With DFT (r2SCAN), we obtain for an interstitial gold atom in zinc-blende CdS (space group F4̄3m, no. 216) a net atomic charge of Au from Bader analysis, defect charge state +1 of 0.02 e.

Calculations on the reaction Ru(C2H5)Cp(CO)2* → RuCp(CO)2* + C2H5* on Ru(10-15) precovered with 4.1 C2H5 per nm² (1.69 nm² surface supercell) with RPBE//rev-vdW-DF2 (remark: it binds differently on the clean surface) yield a difference in gas-referenced transition-state energy between the covered and clean surfaces (covered − clean) of 1.62 eV.

With DFT (PBEsol), we obtain for rutile TiO2 with 2 Al for Ti and 1 O vacancy in 8 formula units (lowest arrangement found, (101) film clamped to the lattice of RuO2, space group P1, the ideal rutile cell's axes) (remark: not checked against measurements; the film keeps a shear from its dopants' order; undoped rutile TiO2 comes out much too soft; includes local shifts around the defects) an ionic dipole moment per unit volume from formal charges of 12.7 μC/cm².

With r2SCAN on r2SCAN+rVV10 geometries, we obtain for one Ar atom in CaMgSi₂O₆ (amorphous) (at one cell's bottleneck, in a ring of 1 Ca, 2 Mg, 3 Si and 6 O atoms, centred 1.53 Å from the nearest atom of the undisturbed glass, closest contact Ar to O 2.50 Å) (remark: not checked against measurements; a learned potential made the glass; bonds of the glass change) an activation energy for permeation, from the gas phase to the top of the easiest path through the glass of 3.65 eV and an overall diffusion barrier along the optimal minimum-energy path (MEP) through the glass, referenced to the lowest-energy site of 2.73 eV.

Calculations on HCOOH* → HCO* + OH* on the Ir(211) surface with 1.6 (EtCp) nm⁻² preadsorbed (1.82 nm² surface supercell) with r2SCAN+rVV10//rev-vdW-DF2 (remark: the same calculation in rev-vdW-DF2 missed its lab check on clean surfaces' barriers; the clean surface's cell may differ in width) yield a difference in gas-referenced transition-state energy between the covered and clean surfaces (covered − clean) of 0.04 eV.

With HSE06-D3(BJ)//r2SCAN+rVV10, we obtain for the reaction SiH4(g) → SiH3* + H* (dissociative adsorption; SiH3 goes to the Ge atom and H to the B atom) at the two atoms of one dimer (bare Ge and bare B) on clean Ge(001)-(2×1) (surface cell area 2.56 nm²) (remark: r2SCAN+rVV10 missed its lab check on barriers; a higher saddle may lie on the way; the saddle covers only a later part of the step) an Ea (relative to the path's starting point) of 0.07 eV and a transition state energy with respect to the isolated reactants of -0.67 eV.

Calculations on one Ar atom in MgSiO₃ (amorphous) (most stable site in a single supercell, center 2.69 Å from the nearest unperturbed host atom, shortest guest–host distance d(Ar–O) = 2.82 Å) with r2SCAN on r2SCAN+rVV10 geometries (remark: not checked against measurements; a learned potential made the glass) yield an E(host + dissolved gas) − E(host) − E(free gas) of 0.20 eV.

With r2SCAN+rVV10, we obtain for the band of the Si-O stretch of OH bonded to Hf and Si (one mode per cell) at the reacting site before the step Hf-O-H* + SiMe3(NMe2) → Hf-O-SiMe3* + HNMe2 (earlier: HfCl4 binds at O-H and loses Cl as HCl, then H2O replaces the grafted group's Cl with OH, releasing HCl (three times)) on α-cristobalite SiO₂(101) surface with 4.9 single silanol groups per nm² (1.6 nm² supercell) (remark: not checked against measurements) an absolute IR intensity A per cell (E-field perpendicular to the surface) of 31 km/mol.

Calculations on an O atom (bonded to 1 In and 2 Ga; 2.96 Å from the defect) at an O vacancy (charge 0; the missing O was bonded to 1 In, 1 Ga and 1 Zn; nearest metals Zn at 1.5 Å, In at 1.6 Å, Ga at 2.6 Å, Ga at 3.3 Å and In at 3.7 Å) in amorphous InGaZnO4 (cooled at 3 K/ps) with LAK on r2SCAN geometries (remark: such values missed their lab check; a learned potential made the glass; the sign means little, as η is near 1) yield a ¹⁷O quadrupolar coupling constant C_Q of -4.11 MHz.

Calculations on an In atom (bonded to 5 O and 1 H; to 6 O without the defect; 1.92 Å from the defect) at an O vacancy holding two H (charge 0; as two H on metals; the missing O was bonded to 2 In and 2 Ga; nearest metals Ga at 1.6 Å, Ga at 1.9 Å, In at 2.9 Å, In at 3.4 Å and In at 3.5 Å) in a-InGaZnO (In:Ga:Zn = 3:2:1) with HSE06 on r2SCAN geometries (remark: such values missed their lab check, which had only other elements; a learned potential made the glass; includes a lasting rearrangement of the glass) yield a ¹¹⁵In quadrupolar coupling constant C_Q of -300 MHz.

Calculations on an O vacancy near the interface of SiO2 on the polar faces of GaN (1.2 Å into the amorphous SiO2 from interface 1, the Ga face, (0001), of GaN against SiO2) with hybrid DFT (HSE06) (remark: one site in one model; a metastable level; this method missed its lab check) yield an ε(+2/+1) − E_VBM, GaN of 2.62 eV and an ε(+1/0) − E_VBM, GaN of 2.04 eV.

With r2SCAN+rVV10, we obtain for the reaction Ge-Se + H2S → Ge-SH + H-Se of one molecule with one Ge-Se bond in GeSe₂ (amorphous) (at one 2.39 Å bond picked as typical, with the attacked Ge bonded to 4 Se, and the leaving Se to 1 Se and 1 Ge at an angle of 102° to the bond, with the molecule beside it, before it reacts) (remark: a learned potential made the glass) a Ge–Se distance (attacked atom to leaving atom) of 2.41 Å, a r(Ge_attacked–S_molecule) of 4.01 Å, a distance between the S of the molecule and the transferred H of 1.35 Å and a Se···H distance (leaving atom to transferred atom) of 3.02 Å.

Calculations on the reaction Mo((CH3)3CN)2(NH2)* → Mo((CH3)3CN)(NH2)* + (CH3)3CN* on Mo/N-terminated β-Mo2N(001) with optB88-vdW//rev-vdW-DF2 (remark: the same calculation in rev-vdW-DF2 missed its lab check; the program warned about an electronic state; only an estimate, as no saddle converged) yield an activation energy (Ea) relative to the adsorbed reactant state of 0.86 eV.

Calculations on GaN (space group P63mc) with 1.39% Hf occupancy of the Ga sites (6.1×10²⁰ Hf atoms per cm³) (periodic neutral impurities, r2SCAN lattice of the undoped host) with DFT (r2SCAN) (remark: not checked against measurements) yield a mean Δa/a0 (free cell) of 0.241 %, a relative change in lattice parameter c on relaxing the cell of 0.233 %, a lattice strain perpendicular to the c axis upon cell relaxation of 0.245 %, a linear lattice dilation per unit dopant density of 3.96 Å3 and a computed bandgap variation arising from impurity-induced lattice strain alone of -0.048 eV.

With rev-vdW-DF2, we obtain for Pt(CH₂CHCH₂)(CH₂CHCH) adsorbed on the Pt(111) surface (remark: this method missed its lab check) an E_form (ref. Pt(s), CH₄(g), H₂(g)) of 4.77 eV.

Calculations on a Si dangling bond (backed by two Si and one Ge, a model of the Pb1 centre) with added O near the interface of SiO₂ on Si₀.₇₅Ge₀.₂₅(001) pseudomorphic to Si (at a depth of 1.0 Å in the Si₀.₇₅Ge₀.₂₅ from interface 1) with DFT (r2SCAN) (remark: one site in one model; the site was built around H, so may be tight; a lower structure may be missing; the passivant also bonds to other atoms; not checked against measurements) yield an energy gain on capture of a free O atom (positive if bound) without change of the charge state -1 of 7.25 eV and an O binding energy relative to the gas-phase atom (positive when bound, electron chemical potential at the Si₀.₇₅Ge₀.₂₅ CBM) of 7.25 eV.

Calculations on the reaction Y* + TiF4(g) → [1 Ti in Y's place, with 1 F adsorbed]* + YF3(g) at a top Y atom (originally bonded to 5 O) on pristine bixbyite Y₂O₃(111) surface (surface unit cell of 1.94 nm²) with ωB97M-V//r2SCAN+rVV10 (remark: not checked against measurements) yield a conversion reaction energy of -0.60 eV.

Calculations on As on N's site next to interstitial H in wurtzite GaN (space group P63mc) (charge 0, spin 1/2, about Cs symmetry, nucleus: N with 4 Ga at 1.93 to 1.97 Å, 1.97 Å from the atom with the most spin) with PBEsol on HSE06 geometries (remark: this charge is never the stable one) yield a ¹⁴N Fermi contact hyperfine constant of 33.7 MHz, a dipolar hyperfine coupling T of ¹⁴N (A∥ = A_iso + 2T) of 2.50 MHz, a ¹⁴N nuclear quadrupole coupling constant of 0.30 MHz and an atomic spin population (Voronoi partitioning) of 0.063 electrons.

With r2SCAN+rVV10, we obtain for the reaction N (adatom) + P (top layer) → N (top layer) + P (adatom) (incorporation of an adatom) on clean GaP(110) (1.25 nm² cell) (remark: includes a rearrangement of the surface) an average N–substrate bond length for N incorporated in the top layer of 1.87 Å.

With BEEF-vdW on rescaled rev-vdW-DF2 geometries, we obtain for Ru in place of one Si atom 0.7 Å below the Si/Ti-terminated TiSi(210) surface (axes b < c < a) (remark: the same calculation in rev-vdW-DF2 missed its lab check on pure metals) a Ru_Si defect formation energy with chemical potentials from solid Ru and solid Si of 1.30 eV and a solute segregation energy (zero at the corresponding site 5.0 Å deep, negative where this site is more stable) of -0.26 eV.

Calculations on cyclo[CH(O)CHCH2CH2CHCH] adsorbed on Rh(100) with RPBE//rev-vdW-DF2 (remark: the same calculation in rev-vdW-DF2 missed its lab check) yield a formation energy referenced to gas-phase H₂O, CH₄ and H₂ of 7.51 eV.

With a mean-field microkinetic model on optB88-vdW//rev-vdW-DF2 (worse than guessing on published processes), we obtain for thermal ALD of RuSi on Ru/Si-terminated CsCl-type RuSi(110) from Ru(EtCp)2, then SiH4, then H2 (doses: 10 Pa for 2 s then 100 Pa for 10 s then 100 Pa for 10 s, with 5 s purges) (remark: this model missed its lab check; growth from the precursor alone may be false; the model has no sink for the precursor's carbon, so any that stays limits growth; no growth of RuSi; that may be false, as this functional puts deposition too far uphill) a net areal density of Ru atoms added per cycle at 100 °C of 0.00 atoms/nm² and a net areal density of Si atoms added per cycle at 100 °C of 0.00 atoms/nm².

Calculations on H loss from SiH₂Cl₂* to give SiHCl₂* and H* on the Si-terminated (110) facet of Mo₃Si already carrying 14.8 F adatoms per nm² (1.35 nm² surface supercell) with rev-vdW-DF2 (remark: this method missed its lab check on clean surfaces' barriers; the layer has a lower arrangement that the search missed; the surface itself rearranges; counts from the reactant's rearranged layer; may include a further rebuilding of the surface; it binds differently on the clean surface) yield a difference in gas-referenced transition-state energy between the covered and clean surfaces (covered − clean) of 2.56 eV.

Calculations on an iron-for-aluminum substitution in wurtzite AlN (space group P6₃mc, no. 186) (net charge: +2, number of unpaired electrons: 3) with DFT (r2SCAN) (remark: rough, as its electronic state depends on the k-points; the force constants are rough) yield a radial force constant of the shortest Fe–N pair of 9.9 eV/Å² and a bond-stretching force constant between iron and each of its 2nd to 4th closest nitrogen atoms of 10.9 eV/Å².

Calculations on an excess Ni atom in non-crystalline GeS₂ (in the +2 charge state, mean over the most stable site of each cell) with DFT (r2SCAN) (remark: a learned potential made the glass; the guest binds to a flaw of the glass in some cells) yield a Bader charge of Ni of 0.42 e and a net magnetic moment (spin) of 0.0 μB.

Calculations on substitutional indium (In_Si) near the interface in an amorphous SiO₂-on-InGaZnO₄ stack, both layers amorphous (at a depth of 2.1 Å in amorphous SiO₂ from interface 2, 4-fold coordinated by O) with hybrid DFT (HSE06) (remark: one site in one model; a metastable level; includes a wider rearrangement of the stack; not converged with the cell's size; this method missed its lab check) yield an ε(0/-1) − E_VBM, a-InGaZnO₄ of 0.84 eV, a depth of the (0/-1) defect level below the conduction band edge of amorphous InGaZnO₄ of 1.78 eV, an ε(0/-1) − E_VBM, a-SiO₂ of 1.86 eV and a depth of the (0/-1) defect level below the conduction band edge of amorphous SiO₂ of 5.61 eV.

With r2SCAN+rVV10 on r2SCAN geometries, we obtain for the recoil ejection of Al(OH) from the surface of rearranged form of amorphous Al2O3 with OH (kick along the outward normal to the group Al(OH) as a whole, which has 3 Al-O bonds to the surface and whose Al lies 1.63 Å below the highest atom, 1.11 nm² cell at 0 K) (remark: not checked against measurements; a learned potential made the glass) a single-point removal energy of neutral Al(OH) with no geometry optimization of 12.23 eV.

With a collision-limit estimate on PBE0-D3(BJ), we obtain for the gas-phase reaction GaMe2(iPr) → GaMe2 + iPr (remark: not checked against measurements) an upper bound on log10(k∞/s⁻¹) at 400 °C of -1.0.

Calculations on an interstitial vanadium atom in zinc-blende Si₀.₅Ge₀.₅ (space group F4̄3m, no. 216) (an ordered alloy, charge +1, spin 2, about Td symmetry, nucleus: Ge with 4 Si at 2.40 to 2.46 Å and 1 V at 2.81 Å, 2.81 Å from the atom with the most spin, mean of 6 alike) with PBEsol on HSE06 geometries (remark: the ground state is unsure; not a gapped ground state in this method) yield an atomic spin population (Voronoi partitioning) of 0.076 electrons.

Calculations on interstitial hydrogen near the interface of SiO₂ with Si₀.₅Ge₀.₅(001) pseudomorphically strained to Si (0.9 Å into the amorphous SiO2 from interface 2, bonded to 1 O at charge +1, bonded to 1 Si at charge -1, Fermi level at the VBM of Si0.5Ge0.5, against H2 molecules) with DFT (r2SCAN) (remark: one site in one model; not checked against measurements) yield a defect formation energy E_f for q = +1 of 1.23 eV and a defect formation energy E_f for q = -1 of 1.38 eV.

Calculations on the reaction SiH3N(CH3)2* → N(CH3)2* + SiH3* on Co/Si-terminated CoSi(100) precovered with 1.9 (EtCp) per nm² (1.56 nm² surface supercell) with rev-vdW-DF2 (remark: this method missed its lab check on clean surfaces' barriers; only an estimate, as no saddle converged) yield an ETS − E(gas-phase reactant) of -0.59 eV.

Calculations on an N atom (in C8H26HfN4; bonded to H, 2 C and Hf) of reacted Hf(NMe2)4 (turned into C8H26HfN4 (with H2 from the slab, on O)) on hydroxylated m-ZrO₂(001) at a bridging OH coverage of 7.5 nm⁻² (at a coverage of 0.93/nm²) with PBEsol ΔSCF on r2SCAN+rVV10 geometries (remark: its lab check passed, but had no case like this; other products may be lower) yield a N 1s binding energy (referenced to the vacuum level of the adsorbate-free surface, calibrated to one measured line) of 405.24 eV.